First-principles data

Within DFT-r2SCAN, the F-F pair (F_{i}–F_{i}) in monoclinic indium gallium zinc oxide in P2/m (Ga and Zn ordered in rows, charge 0, on the O site with 2 Ga at 1.89 to 1.90 Å and 2 Zn at 1.99 to 2.34 Å, atom: F with 1 Ga at 1.90 Å, 2 Zn at 1.93 to 2.38 Å and 1 F at 2.42 Å, part of the defect) is found to have a ground-state q_Bader(F) of -0.79 e. the reaction Ni(CO)2* → Ni(CO)* + CO* on Ni/Si-terminated NiSi(111) was studied in r2SCAN+rVV10//rev-vdW-DF2 (remark: the same calculation in rev-vdW-DF2 missed its lab check; no saddle was found on the path), where its proposed-path barrier height above the adsorbed initial state equals 0.09 eV. Within DFT-PBEsol, HfO2:Al (Pca2₁, Al on 12.5% of cation sites, 3.12% of O sites vacant for charge balance), dopants filling adjacent (010) cation planes in turn (lowest unconstrained ferroelectric switching pathway identified for 32 f.u., Hf28Al4O62 supercell, zero external stress) (remark: not checked against measurements) is found to have a barrier height for polarization switching of 22.0 meV per formula unit. Within PBEsol on r2SCAN geometries, an extra molybdenum atom in phosphosilicate glass with a 1:8 P-to-Si ratio (EF = (E_VBM + E_CBM)/2) (remark: not checked against measurements; the glass is a bond-switching model; no lower charge was tried) is found to have a charge state with the lowest formation energy of 0.00 e. the reactant complex of the gas-phase protolysis NbCl5 + HN(CH3)2 → Nb(N(CH3)2)Cl4 + HCl (singlet) was studied in ωB97M-V//ωB97X-D3(BJ) (remark: not checked against measurements), where its enthalpy change from the free reactants at 298 K equals -122.8 kJ mol⁻¹. Within r2SCAN+rVV10, the reaction Si-N + HF → Si-F + H-N of one molecule with one Si-N bond in amorphous Hf2Si2O5N2 (at one 1.78 Å bond picked for a low transition state and for a low product, with the attacked Si bonded to 3 O and 1 N, and the leaving N to 3 Si at angles of 116° and 120° to the bond, in the product) (remark: a learned potential made the glass; the molecule splits at another bond first) is found to have a partial charge of the attacked silicon from Bader analysis of 3.27 e, a Bader effective charge of the departing N atom of -2.03 e, a q_Bader(F of the molecule) of -0.86 e and a partial charge (Bader) on the transferred H of 0.50 e. Within RPBE, ordered Ge-for-Ga substitution (1 per 8 Ga sites) in gallium(III) arsenide in F-43m (F-43m Ga7GeAs8 cell, zero net charge, [111] tensile loading, transverse and shear stresses relaxed) is found to have a σ_true at 15% tensile strain of 8.63 GPa and a σ_true at 17.5% tensile strain of 8.41 GPa. Within harmonic transition-state theory on RPBE//rev-vdW-DF2, the reaction MoI* + H* → Mo* + HI* on Si-terminated hexagonal MoSi2(10-11) is found to have a base-10 logarithm of the per-site forward rate constant in s⁻¹ at 200 °C and unit coverages of -10.7, a base-10 logarithm of the per-site forward rate constant in s⁻¹ at 300 °C and unit coverages of -6.3, a base-10 logarithm of the per-site forward rate constant in s⁻¹ at 400 °C and unit coverages of -3.3 and a log10 of the backward rate constant in site⁻¹ s⁻¹ at 300 °C and unit coverages of 12.3.